{"compound": "ordered RuGe0.25Si0.75", "space_group": "R3, no. 146", "method": "PET-OMAD-S+D3(BJ) (machine-learned potential)", "elastic stiffness coefficient c44 [GPa]": 89.90, "Poisson's ratio (Voigt–Reuss–Hill average)": 0.301, "polycrystalline longitudinal sound velocity [km/s]": 6.129, "aggregate shear-wave velocity VS [km/s]": 3.267, "θD from elastic constants [K]": 465.1}
{"compound": "Al6N5P", "space_group": "P3m1, no. 156", "method": "PET-MAD-S 1.6 (machine-learned potential)", "elastic stiffness coefficient c44 [GPa]": 88.76, "Poisson's ratio (Voigt–Reuss–Hill average)": 0.265, "HV (empirical estimate) [GPa]": 13.72, "polycrystalline longitudinal sound velocity [km/s]": 9.558, "aggregate shear-wave velocity VS [km/s]": 5.401, "θD from elastic constants [K]": 788.4}
{"compound": "MgCoO2", "space_group": "P3m1, no. 156", "method": "rigid-ion Morse (force field)", "remark": "not the ground state", "elastic stiffness coefficient c44 [GPa]": 39.99}
{"compound": "Ta2CuAl5", "space_group": "P4/mmm", "method": "PET-MAD-S 1.6 (machine-learned potential)", "elastic stiffness coefficient c44 [GPa]": 113.0, "Poisson's ratio (Voigt–Reuss–Hill average)": 0.185, "polycrystalline longitudinal sound velocity [km/s]": 6.132, "aggregate shear-wave velocity VS [km/s]": 3.813, "θD from elastic constants [K]": 504.5}
{"compound": "In2GaP3", "space_group": "I-4m2, no. 119", "system": "cell parameters taken from In2GaAs3", "method": "MACE-MPA-0 (machine-learned potential)", "elastic stiffness coefficient c44 [GPa]": 35.33, "Poisson's ratio (Voigt–Reuss–Hill average)": 0.213, "polycrystalline longitudinal sound velocity [km/s]": 4.457, "aggregate shear-wave velocity VS [km/s]": 2.692, "θD from elastic constants [K]": 292.6}
{"compound": "NaLaPt10", "space_group": "P6/mmm, no. 191", "method": "PET-OMat-S (machine-learned potential)", "elastic stiffness coefficient c44 [GPa]": 72.60}
{"compound": "TiNi3", "space_group": "Pm-3m", "system": "on the lattice of TiPt3", "method": "PBEsol", "elastic stiffness coefficient c44 [GPa]": 45.73, "maximum local spin moment [μ_B]": 0.000, "Poisson's ratio (Voigt–Reuss–Hill average)": 0.117, "polycrystalline longitudinal sound velocity [km/s]": 3.969, "aggregate shear-wave velocity VS [km/s]": 2.614, "θD from elastic constants [K]": 346.9}
{"compound": "ordered Sn0.5Ge0.25Si0.25", "space_group": "P-4m2, no. 115", "method": "PET-MAD-S 1.6 (machine-learned potential)", "elastic stiffness coefficient c44 [GPa]": 32.07, "Poisson's ratio (Voigt–Reuss–Hill average)": 0.305, "HV (empirical estimate) [GPa]": 3.665, "polycrystalline longitudinal sound velocity [km/s]": 4.165, "aggregate shear-wave velocity VS [km/s]": 2.207, "θD from elastic constants [K]": 241.3}
{"compound": "ordered Zn0.5Hg0.5S", "space_group": "P3m1, no. 156", "method": "PET-OMat-S (machine-learned potential)", "elastic stiffness coefficient c44 [GPa]": 22.30, "Poisson's ratio (Voigt–Reuss–Hill average)": 0.321, "polycrystalline longitudinal sound velocity [km/s]": 3.903, "aggregate shear-wave velocity VS [km/s]": 2.003, "θD from elastic constants [K]": 233.5}
{"compound": "AlBNAs", "space_group": "P-6m2", "method": "PET-OMat-S+D3(BJ) (machine-learned potential)", "elastic stiffness coefficient c44 [GPa]": 4.77, "Poisson's ratio (Voigt–Reuss–Hill average)": 0.274}
{"compound": "PbFCl-type CaFCl", "method": "PET-OMat-S (machine-learned potential)", "elastic stiffness coefficient c44 [GPa]": 27.81, "Poisson's ratio (Voigt–Reuss–Hill average)": 0.292, "polycrystalline longitudinal sound velocity [km/s]": 5.219, "aggregate shear-wave velocity VS [km/s]": 2.827, "θD from elastic constants [K]": 360.6}
{"compound": "Mg5Zn2O7", "space_group": "R-3m", "method": "rigid-ion Morse (force field)", "elastic stiffness coefficient c44 [GPa]": 100.7, "Poisson's ratio (Voigt–Reuss–Hill average)": 0.251, "polycrystalline longitudinal sound velocity [km/s]": 8.246, "aggregate shear-wave velocity VS [km/s]": 4.755, "θD from elastic constants [K]": 745.0}